TaTi (P4/nmm) by EAM (force field) → volume 18 Å³ per atom
NbCu2CoAl2 (Pmma), +1% [010] uniaxial strain by DFT-PBEsol → density of states within about 0.4 eV of the Fermi level 0.577 states/eV per atom, energy relative to the unstrained cell 0.250 meV/atom, uniaxial stress, positive in tension 0.753 GPa